Calculated properties

Compound & Symmetry & Case & Method & Remark & Result \\
\hline
gaseous BMe(OMe)2⁺ & - & doublet, cation of: dimethoxy(methyl)borane & ωB97X-D3(BJ) & - & lowest Hirshfeld spin population on one methoxo ligand 0.03; highest Hirshfeld spin population on one methoxo ligand 0.91 \\
Li–Be pair (neutral atoms, isolated) & - & lowest-energy state found, with respect to the isolated atoms & scalar-relativistic PBE0 & not checked against measurements & interaction energy (0.6 Å apart) 33.69 eV; interaction energy (0.7 Å apart) 21.80 eV; interaction energy (0.8 Å apart) 15.16 eV; interaction energy (0.9 Å apart) 11.23 eV; interaction energy (1 Å apart) 8.727 eV; interaction energy (1.1 Å apart) 6.990 eV \\
the reaction CH3C(O)CHCHC(CC)CC* → CH2C(O)CHCHC(CC)CC* + H* on Ru(10-11) & - & - & RPBE//rev-vdW-DF2 & the barrier may be far too high, as the path may not begin at the reactant's lowest pose & activation barrier from the adsorbed reactant 0.91 eV \\
polar dissociation of an isolated InF₃ molecule to InF₂⁺ and F⁻ by electron impact & - & - & CCSD(T)//ωB97X-D3(BJ) & not checked against measurements & thermochemical threshold energy at 0 K 10.09 eV \\
substrate-free HfO₂ film with a thickness of 8 cation layers, cut parallel to the (011) plane of the polar Pca21 crystal & - & polar axis along c, under -1.5% biaxial strain, 1 OH⁻ adsorbed on the positive surface and 1 H⁺ on the negative surface per 36 Å² cell & r2SCAN on r2SCAN+rVV10 geometries & not checked against measurements; sensitive to the arrangement of H & vacuum level at the polarization's positive face minus that at its negative face 0.97 eV \\
H₂O₂ on Cl-terminated Si₀.₅Ge₀.₅(100)-(2×1), with one Cl per dimer atom & - & associative (non-dissociative) adsorption at 0.82 nm⁻² & rev-vdW-DF2//r2SCAN+rVV10 & not checked against measurements; one random arrangement of the alloy; at best metastable, as a reacted form is lower in r2SCAN+rVV10 & adsorption energy (negative if bound) -0.28 eV \\
fluorinated bixbyite In2O3(111), with 3.4 F per nm² & - & ligand transfer F* + Al(CH3)3 → CH3* + AlF(CH3)2, which hands CH3 to a top In atom (originally bonded to 3 O and 3 F), 1.78 nm² cell & r2SCAN+rVV10 & - & Bader charge of the reacting In atom at the transition state 1.92 e; Bader charge of the reacting F atom at the transition state -0.86 e; Bader charge of the reacting Al atom at the transition state 2.42 e; Bader charge of the reacting C atom at the transition state -0.62 e \\
Mo–In pair (neutral atoms, isolated) & - & lowest-energy state found, with respect to the isolated atoms & scalar-relativistic ωB97M-V & not checked against measurements & interaction energy (2.4 Å apart) -0.158 eV; interaction energy (2.6 Å apart) -0.866 eV \\
S in place of one Cu atom in the top plane of the Cu(100) surface & - & S relaxes off the site & r2SCAN+rVV10 on rescaled rev-vdW-DF2 geometries & the same calculation in rev-vdW-DF2 missed its lab check on pure metals & substitution energy (S taken from gaseous H2S minus H2, Cu returned to solid Cu) -1.21 eV; segregation energy (from the like site 5.4 Å deep, negative if this site is favored) -1.87 eV \\
gas-phase reaction MoH2Cp2 + HOSiH2OSiH2OH → MoH(OSiH2OSiH2OH)Cp2 + H2 & - & second reactant: a molecular model of a pair of neighbouring silanols; surface modeled: silica & ωB97X-D3(BJ) & - & Mo-H distance (reacting bond in the first reactant) 1.67 Å; Mo-H Mayer bond order (reacting bond in the first reactant) 0.84; Hirshfeld charge on the Mo in the first reactant 0.35 e; H-O distance (reacting bond in the second reactant) 0.97 Å; H-O Mayer bond order (reacting bond in the second reactant) 0.93 \\
the gas-phase dissociative electron attachment e⁻ + SnHI2 → SnI2 + H⁻ & - & - & ωB97M-V//ωB97X-D3(BJ) & not checked against measurements & thermochemical threshold energy at 0 K 0.49 eV \\
wurtzite GaN & P63mc & Mn on Ga's site, net spin 4 μB at charge 0 and 5 μB at charge -1 & HISS + one-dimensional multiphonon theory with HSE06 coupling & such values missed their lab check badly, and real capture can be far faster & direct multiphonon capture cross-section at 300 K (electron capture at charge 0) 7.7e-23 cm² \\
a-InGaZnO (In:Ga:Zn = 2:1:2) & - & Zn atom (bonded to 4 O; 3.84 Å from the defect) at interstitial H (charge -1; as H on metal; nearest metals Zn at 1.5 Å, Zn at 1.9 Å, Zn at 2.3 Å, In at 2.7 Å and Zn at 3.3 Å) & r2SCAN meta-GGA & such values missed their lab check; a learned potential made the glass; usually not the lowest form at this charge; includes a lasting rearrangement of the glass & quadrupole coupling C_Q of ⁶⁷Zn 28.6 MHz; field-gradient asymmetry η 0.17 \\
tetragonal (P42/nmc) ZrO2 with Ti on 3.12% of the cation sites & - & stress-free, one quasi-random Zr31TiO64 cell & r2SCAN+rVV10 & this method missed its lab check & energy relative to the polar Pca21 phase 21.1 meV per formula unit \\
beta-ditantalum nitride & - & crystal structure from r2SCAN & DFT (PBEsol) & - & mean Fermi velocity 5.21 ×10⁵ m/s \\
the reaction MoOBr2* → MoBr2* + O* on Si-terminated Mo5Si3(110) & - & - & optB88-vdW//rev-vdW-DF2 & this method puts whole depositions too far uphill & reaction energy (each species adsorbed separately) -0.74 eV \\
Gd-doped wurtzite Al₀.₆₇Sc₀.₃₃N with Gd on 12.5% of cation sites & - & no applied stress, one SQS realization with cell contents Al₂₆Sc₁₆Gd₆N₄₈ & DFT (PBEsol) & the same calculation in r2SCAN+rVV10 missed its lab check & optical permittivity perpendicular to c 5.89; optical permittivity along c 6.17 \\
amorphous In-Ga-Zn oxide (In:Ga:Zn = 1:2:1) & - & O atom (bonded to 2 Ga and 1 Zn; to 3 Ga and 1 Zn without the defect; 3.04 Å from the defect) at interstitial H (charge +1; as a hydroxyl; nearest metals Ga at 2.3 Å, Zn at 2.4 Å, Ga at 2.5 Å, Zn at 2.7 Å and Ga at 2.9 Å) & r2SCAN meta-GGA & such values missed their lab check; a learned potential made the glass & quadrupole coupling C_Q of ¹⁷O 2.77 MHz; field-gradient asymmetry η 0.79 \\
perovskite SrTiO3 with 1 Sn for Ti in 8 formula units & - & stress-free, space group R3, pseudocubic axes a ≤ b ≤ c, single domain at 0 K and fixed strain & r2SCAN+rVV10 with PBEsol's Born charges and ε∞ & this method missed its lab check; the cell is polar, so this may be a frozen ferroelectric's response; omits the quantum motion that keeps real SrTiO3 non-polar & lowest principal static permittivity 118; middle principal static permittivity 170; highest principal static permittivity 170 \\
aqueous hydrolysis of the silicon model compound Si(SiH₃)₂(OH)-SiH₃ at the Si-Si bond & - & in neat water with 4 additional explicit waters, associative route & ωB97M-V/C-PCM//B3LYP-D4 & this method missed its lab check; in ωB97M-V/SMD it lies below a neighboring minimum, so is no barrier from that side & Gibbs energy of the second transition state relative to the separated reactants (H transfer, 25 °C) 105.0 kJ/mol; Gibbs energy of the fourth transition state relative to the separated reactants (2 H transfers, 25 °C) 102.2 kJ/mol \\
hydrolytic scission of the Si–Si bond of the silicon model cluster Si(SiH₃)₂(OH)-SiH₃ in water with F⁻ assistance & - & 3 additional explicit water molecules, 1 M etchant, direct pathway without adduct formation & ωB97M-V/C-PCM//B3LYP-D4 & this method missed its lab check & Gibbs energy barrier at 25 °C (largest rise from the reactants or any minimum reached first) 75.6 kJ/mol; log10 of the Eyring rate per bond in s⁻¹ (25 °C, 1 mol/L of etchant) -0.5 \\
InN (0001) face covered with adsorbed hydrogen & - & reaction GaCH3(g) + H* → GaH(CH3)* (insertion in a surface bond) at a surface In atom, 0.75 ML H coverage, 1.30 nm² surface cell & transition-state theory on rev-vdW-DF2//r2SCAN+rVV10 & not checked against measurements & log10 of the rate constant of crossing the barrier in s⁻¹ (from the adsorbed state, 400 °C) 6.4; log10 of the rate constant of crossing the barrier in s⁻¹ (from the adsorbed state, 550 °C) 7.6; log10 of the rate constant of crossing the barrier in s⁻¹ (from the adsorbed state, 700 °C) 8.4 \\
polar orthorhombic (Pca21) Hf0.5Zr0.5O2 with La on 6.25% of the cation sites, Si on 3.12% of the cation sites and compensating vacancies on 1.56% of the O sites & - & stress-free, one quasi-random Zr15Hf14La2SiO63 cell & r2SCAN+rVV10 & - & mean Born effective charge of La 4.30 e; mean Born effective charge of Hf 5.20 e; mean Born effective charge of Zr 5.31 e; mean Born effective charge of Si 3.61 e; mean Born effective charge of O -2.62 e \\
α-cristobalite SiO₂(101) slab with single (Q3) silanols at a coverage of 4.9 nm⁻² & - & N atom (in Cl2H2HfN; bonded to 2 H and Hf; accepting an H bond from O) of the adsorbed product of the step O-HfCl3* + NH3 → O-HfCl2(NH2)* + HCl (earlier: HfCl4 binds at O-H and loses Cl as HCl), θ = 0.61 nm⁻² & PBEsol ΔSCF on r2SCAN+rVV10 geometries & its lab check passed, but had no case like this; the product may have lower forms & core-level N 1s binding energy (from the vacuum level of the adsorbate-free surface, calibrated to one measured line) 403.94 eV \\